Calculated properties

PBEsol gives the (112̄0) surface plane of rock-salt stannous telluride (slab thickness = 13.3 Å) an E_surf of 0.34 J/m2.
PET-MAD-S 1.6 (machine-learned potential) predicts that the (100) surface plane of Ag-Cu compound Ag₄Cu in No. 129 (slab thickness = 8.6 Å) has an E_surf of 1.14 J/m2.
r2SCAN+rVV10 gives the (100) surface plane of Ni-Ag-Cu compound NiAgCu₂ in No. 139 (slab thickness = 9.3 Å) an E_surf of 1.91 J/m2.
HSE06 predicts that the (0001) surface plane of elemental manganese in No. 166 (slab thickness = 9.9 Å) (remark: doubtful: it includes the strain energy of another functional's geometry) has an E_surf of 2.93 J/m2.